DFT results

We ran r2SCAN+rVV10 on ruthenocene (RuCp2) on the adsorbate-free Al(111) surface (adsorbed as the whole molecule, 0.91 per square nanometre) and found that its shortest nonbonded distance from adsorbate C to surface Al is 3.42 Å.